DFT results

r2SCAN+rVV10 gives rhombohedral Sr<sub>2</sub>ZnAl (space group R3m) a monolayer thickness between outermost atomic centers of 4.07 Å, a relaxation strain of the exfoliated layer of 1.3 %, an interlayer d-spacing of the bulk of 8.06 Å and a shortest interlayer contact of 4.56 Å.